Simulation summary

Formula & Case & Functional & Wiberg index for the gold–chlorine bond & Au–hydroxido Wiberg BO & Lowest Au–H2O bond order (Wiberg) & Au–H₂O Wiberg bond order (highest value) \\
\hline
aqueous [AuCl(OH)(H2O)2]⁺ & square planar, singlet & ωB97M-V/SMD//B3LYP-D4 with no outer waters & 0.60 & 0.62 & 0.26 & 0.27 \\